Task: estimate the rev-vdW-DF2 result for Ti(CH3NCH2)(N(CH3)2)* on mixed N/Ti-terminated TiN(100).
Answer: shortest Ti–N bond length between adsorbate and surface 1.94 Å, shortest Ti-Ti bond length at the adsorbate/surface interface 2.88 Å, shortest N–Ti bond length between adsorbate and surface 2.18 Å, maximum Ti-C bond length within the adsorbate 2.56 Å, Ti–N bond distance in the adsorbate 2.04 Å and maximum C-N bond length within the adsorbate 1.46 Å